Computed values

compound & system & functional & remark & log10(rate on TiN(100) / rate on Si₃N₄) at 250 °C & log10(rate on TiN(100) / rate on Si₃N₄) at 350 °C \\
\hline
pristine TiN(100) compared to amorphous Si₃N₄ bearing NH₂ (4.3 nm⁻²) and NH (4.3 nm⁻²) & initial uptake of (2,4-dimethylpentadienyl)(ethylcyclopentadienyl)ruthenium after the inhibitor ethanol (100 Pa; a full layer wherever it stays), partial pressure of the precursor: 10 Pa & transition-state theory on r2SCAN+rVV10 (no better than guessing on published processes) & this method missed its lab check on sticking probabilities; first steps on ideal surfaces, not a film's selectivity; one patch of a glass that a learned potential made; the slab has a lower form; this approach missed its lab check on selectivity; uptake on Si3N4 is rough; uptake on TiN(100) is rough & -45.8 & -39.4 \\